Computed values

P* on Si-terminated IrSi(011), axis convention b < a < c, θ(P) = 1.3 nm⁻², most favourable site
functional: RPBE on rescaled rev-vdW-DF2 geometries
remark: the same calculation in rev-vdW-DF2 missed its lab check on pure metals
adsorption energy (P taken from gaseous PH3 minus 3/2 H2, negative if exothermic): -0.47 eV

the reaction H2O* → OH* + H* on Rh(111) precovered with 3.0 PF3 per nm², 1.01 nm² cell
functional: rev-vdW-DF2
remark: this method missed its lab check on clean surfaces' barriers
activation barrier from the adsorbed reactant: 1.02 eV
reverse activation barrier from the separately adsorbed products: 0.97 eV
energy of the transition state relative to the gas-phase reactant: 0.44 eV
energy of the transition state less that on the clean surface, both relative to the gas: 0.02 eV

reaction Mo(PhMe)2* → Mo(cyclo[C(CH2)CHCHCHCHCH])(PhMe)* + H* on Mo(110) precovered with 9.1 O per nm², slab area 1.75 × 10⁻¹⁴ cm² per cell
functional: harmonic transition-state theory on optB88-vdW//rev-vdW-DF2
remark: the same calculation in rev-vdW-DF2 missed its lab check on clean surfaces' barriers; the barrier may be too high, as the path starts above the reactants' lowest state; the layer rearranges into a higher form than its reference, and a lower one may exist
log10 of the backward rate constant in s⁻¹ (300 °C, per site at unit coverages): -9.1

α-aluminum oxide, substitutional Mg on the Al site complexed with substitutional Mg on the Al site, charge 0, spin 1, about Ci symmetry, nucleus: Al with 6 O at 1.83 to 1.98 Å, 1.96 Å from the atom with the most spin, mean of 2 alike
functional: DD-PBE0 on HSE06 geometries
remark: the isotropic part lacks core polarization
isotropic ²⁷Al hyperfine coupling a: -6.71 MHz
axial ²⁷Al hyperfine coupling b (A∥ = a + 2b): 0.57 MHz

aqueous Si-O scission with OH⁻ as the etching species (Si(OSiH₃)(OH)₂-OSiH₃ cluster for SiO₂), 6 extra explicit H2O, [etchant] = 1 M, associative pathway
functional: LC-ωPBE-D3(BJ)/SMD//B3LYP-D4
remark: this method missed its lab check; the change with temperature is unreliable
log10 of the Eyring rate per bond in s⁻¹ (80 °C, 1 mol/L of etchant): 2.5

initially bare MgO(100), after replacing 11.4 O per nm² by S, reaction O(surface) + H2S(g) → S(surface) + H2O(g), 1.41 nm² cell
functional: rev-vdW-DF2//r²SCAN+rVV10
remark: not checked against measurements; a rebuilt layer, which a real surface needn't reach; the slab may be too thin
mean reaction energy (from zero up to this coverage): 0.78 eV
mean reaction energy (from 8.5 per nm² up to this coverage): 0.66 eV

H/Si(111) (1 ML, on-top sites), ordered monolayer of the alkene C13H24 (Si-H* + R-CH=CH2 → Si-CH2CH2R*, R = undec-10-enyl)
functional: rev-vdW-DF2
remark: not checked against measurements; a small difference, which magnifies errors
reaction energy per added molecule (on going from 3.13 to 3.91 per nm², negative if favourable): -2.6 eV
reaction energy per added molecule (on going from 3.91 to 5.21 per nm², negative if favourable): 0.5 eV

a-Ga-Zn-O (cation ratio Ga:Zn = 1:2), O atom (bonded to 3 Zn; 3.68 Å from the defect) at interstitial H (charge +1; as a hydroxyl; nearest metals Zn at 2.3 Å, Zn at 2.4 Å, Ga at 2.5 Å, Zn at 2.8 Å and Zn at 3.0 Å)
functional: r2SCAN
remark: not checked against measurements; a learned potential made the glass; without the cell's charged background, about 0.2 eV higher per unit of positive charge; with the core hole its sign may differ
initial-state O 1s binding-energy shift (relative to its element's mean in the defect-free film): -0.68 eV
initial-state O 1s binding-energy shift (relative to the same atom without the defect): -0.09 eV

a shorted capacitor of wurtzite Al0.86B0.14N (0001) between N-ended MoN(0001) electrodes, 8 cation planes thick, ordered alloy with zigzag chains of the rarer cation, NiAs-type MoN strained to fit the film, abrupt single-domain model
functional: PBEsol with a finer k-mesh on r²SCAN+rVV10 geometries
remark: the same calculation in r2SCAN+rVV10 missed its lab check; the electrode is strained by up to 6.4%; an electrode reconstructed; sensitive to spin; includes any change in the interface's bonding
change in the electron barrier on polarization switching (pointing away from the electrode minus toward it): 1.37 eV

the reaction Ta(NH)I3* → TaNI3* + H* on N-terminated ε-TaN(10-11)
functional: rev-vdW-DF2
remark: this method missed its lab check; a pose with a barely broken bond is lower; further bonds break past the saddle
activation barrier from the adsorbed reactant: 1.18 eV

orthorhombic dicobalt silicide (Co₂Si) (Pnma), randomly located silicon vacancy defects (V_Si), defect concentration 6.2 per 100 sites overall, 19% on the Si sublattice, FM starting configuration, frozen lattice, orientationally averaged, 1/ρ = 1/ρ_↑ + 1/ρ_↓
functional: LDA + Kubo-Greenwood on PBEsol geometries
remark: may be somewhat high, as the method gives the perfect crystal a resistivity too; spin mixing could raise it; unreliable and perhaps mostly an artifact, as the method gives even the perfect crystal a sizable resistivity; the host has few or slow carriers, so it may be off severalfold; any ferromagnetism of this host is weak, and may not be real; not fully relaxed
residual resistivity: 119 μΩ cm
residual resistivity per defect concentration: 19 μΩ cm per % of sites

reaction of AlCl₃ with HBr to form AlBrCl₂ and HCl in the gas phase
functional: ωB97X-D3(BJ)
reaction entropy at 298 K and 1 bar: 8.3 J/(mol K)
zero-point contribution to the reaction enthalpy: 0.8 kJ/mol

a-Ga-Zn-O (cation ratio Ga:Zn = 1:1), Ga atom (bonded to 4 O; 2.83 Å from the defect) at interstitial H (charge -1; as H on metal; nearest metals Zn at 1.6 Å, Zn at 2.2 Å, Zn at 2.4 Å, Zn at 2.8 Å and Ga at 2.8 Å)
functional: r2SCAN
remark: such values missed their lab check; a learned potential made the glass; usually not the lowest form at this charge; includes a lasting rearrangement of the glass
quadrupole coupling C_Q of ⁷¹Ga: 18.6 MHz
field-gradient asymmetry η: 0.70

ZnEt2 adsorbed on Ge(111), with one Cl on each top Ge atom, adsorbed as the whole molecule, 0.80 per square nanometre
functional: r²SCAN+rVV10
remark: not checked against measurements; at best metastable, as a reacted form is lower in r2SCAN+rVV10
adsorption energy (negative if bound): -0.40 eV

Ti on Al's site near the interface of amorphous Al2O3 on amorphous InGa3Zn2O8, 0.0 Å into the amorphous InGa3Zn2O8 from interface 1, at a site bonded to 5 O
functional: HSE06
remark: one site in one model
net spin moment (charge state +1): 0.00 μB
length of the Ti atom's shortest bond, to O (charge state +1): 1.826 Å
intrinsic atomic orbital (IAO) charge of the Ti atom (charge state +1): 1.59 e

a-In-Ga-O (cation ratio In:Ga = 1:1), O atom (bonded to 2 In and 1 Ga; 2.55 Å from the defect) at an O vacancy holding two H (charge 0; as two H on metals; the missing O was bonded to 2 In and 1 Ga; nearest metals Ga at 1.7 Å, In at 2.2 Å, In at 2.2 Å, In at 3.6 Å and Ga at 3.7 Å)
functional: r2SCAN
remark: such values missed their lab check; a learned potential made the glass
quadrupole coupling C_Q of ¹⁷O: 5.82 MHz
field-gradient asymmetry η: 0.27